full-Heusler SnFe$_2$Ti, biaxially strained by +1% in the (001) plane
functional: PBE
remark: doubtful
density of states within about 0.2 eV of the Fermi level: 0.141 states/eV per atom

rhombohedral ordered Si$_{0.5}$Ge$_{0.5}$ [R3m, #160]
functional: HSEsol
computed smallest direct gap: 1.424 eV